DFT results

| crystal | case | method | remark | log10(kf/s⁻¹) at 200 °C | log10(kf/s⁻¹) at 300 °C | log10(kf/s⁻¹) at 400 °C |
|---|---|---|---|---|---|---|
| reaction Ru(EtCp)(dmpd)* → Ru(dmpd)* + (EtCp)* on Ru(10-15) precovered with 5.9 NH per nm² | 1.69 nm² cell, dmpd: 2,4-dimethylpentadienyl | harmonic transition-state theory on rev-vdW-DF2 | this method missed its lab check on clean surfaces' barriers; the layer rearranges into a higher form than its reference, and a lower one may exist; the barrier may be far too high, as the path may not begin at the reactant's lowest pose; the saddle has no imaginary mode on a rigid slab; the search may have missed a lower arrangement of the layer; may be too fast, as any rise to the separated fragments isn't counted | 8.7 | 9.5 | 10.0 |